First-principles data

r2SCAN+D3(BJ) predicts that InGeTe3 [P-31m] (remark: doubtful) has a hole eff. mass (directional harmonic avg.) of 0.295 m_e.

HISS predicts that rhombohedral CsKS [R-3m] has a calculated lowest direct bandgap of 3.644 eV.

PET-OMAD-S (machine-learned potential) gives rhombohedral LaInS2 [R3m] an elastic tensor component C44 of 13.64 GPa, a Poisson's ratio νH in the Hill approximation of 0.376, a polycrystalline P-wave velocity of 3.392 km s⁻¹, a transverse wave speed cT in a polycrystalline solid of 1.513 km s⁻¹ and an elastic-constant Debye temperature TD of 168.9 K.

r2SCAN-L predicts that CsLi2TeCl [I4mm] (remark: doubtful) has a hole eff. mass (directional harmonic avg.) of 1.240 m_e.